1. GeSe, 2D form: PBEsol electron affinity 3.44 eV
2. YCl3, 2D form: r2SCAN electron affinity 3.12 eV
3. Zn2NBr, 2D form, lattice parameters set to Zn2NCl values: WC (remark: doubtful) electron affinity 3.60 eV
4. Hf3S5Te, 2D form, strained +1.5% along both in-plane axes: HSE06@PBE electron affinity 4.49 eV
5. PdTa2S5, sheet, on the lattice of PdTa2Se5: LDA electron affinity 5.65 eV
6. In2AlGaSe2Te2, 2D form: HSE06+D3(BJ) (remark: doubtful) electron affinity 4.11 eV
7. CrOCl, 2D form: PBEsol electron affinity 4.70 eV
8. ZrNCl, 2D form, uniaxial ΔL/L0 = +1.5% along the in-plane direction orthogonal to a shortest lattice vector: LDA electron affinity 5.07 eV
9. WMoSe4, 2D form, strained +1.2% along both in-plane axes: PBEsol electron affinity 3.85 eV
10. SnS2, 2D form: r2SCAN electron affinity 5.25 eV
11. Bi2S3, sheet, +2% biaxial strain in its plane: r2SCAN electron affinity 4.50 eV
12. PtSSe, sheet: PBE (remark: doubtful) electron affinity 4.85 eV